DFT results

amorphous SiO2 with 4.1 OH per nm², reaction C6H4N3* + H2O → benzotriazole + OH* at a full inhibitor layer of benzotriazole (bound by benzotriazole + OH* → C6H4N3* + H2O; 2.1 per nm²), 1.45 nm² cell, gas at 10 Pa / transition-state theory on rev-vdW-DF2//r²SCAN+rVV10 (remark: r2SCAN+rVV10 missed its lab check on layers' densities and losses; a higher saddle may lie on the way; one patch of a glass that a learned potential made; the slab has a lower form) / Arrhenius activation energy at 250 °C, relative to the adsorbed state 0.58 eV / decadic logarithm of the rate coefficient in s⁻¹ for reaction out of the adsorbed state at 250 °C 7.1 / lg(k_rev/s⁻¹), T = 250 °C 3.1 / decadic logarithm of the reaction probability per incident molecule at 250 °C -4.3